## monoclinic HfZr5N6 (C2/m)
r²SCAN+rVV10 results
N(E) within ~0.4 eV of EF: 0.306 states/eV per atom